Calculated properties

formula, case, method, remark, result
pristine (0001) facet of β-phase Si3N4, "etch step SF6(g) → F (on 1 Si) + SF5 (on 1 N and 1 Si) (SF6 breaking its S-F bond), supercell cross-section 1.50 nm²", r²SCAN+rVV10, "the surface is metastable, as it has a lower form", "change in perpendicular dipole moment per cell from the starting surface to the end of the step (positive towards the vacuum, any evolved gas removed) 0.14 e Å"
bare (110) surface of GaP, "etch step *GaBr2 + Br2(g) → *GaBr2-Br + Br (on 1 P), where Br is shared with Ga (Br2 splitting its Br-Br bond; once the site has reacted with 2 Br2), supercell cross-section 1.25 nm²", r²SCAN+rVV10, -, change in the slab's outward dipole per simulation cell from the unreacted surface to the products before desorption 0.06 e Å
"otherwise clean Si(001)-2×1, with its top layer of Ge", "reaction SiHCl* → SiCl* + H* (decomposition of an adsorbed fragment; the group's H moves to a surface Ge atom that is two bonds from its site) bridging the two atoms of one dimer (Ge and Ge), 2.36 nm² cell", r²SCAN+rVV10, -, outward dipole moment of the cell at the transition state relative to the unreacted surface -0.11 e Å; q_Hirshfeld(reacting Ge) at the TS 0.06 e; q_Hirshfeld(reacting Si) at the TS 0.16 e; q_Hirshfeld(reacting H) at the TS -0.07 e; change in the supercell's outward dipole moment upon forming the adsorbed products from the surface before the step -0.12 e Å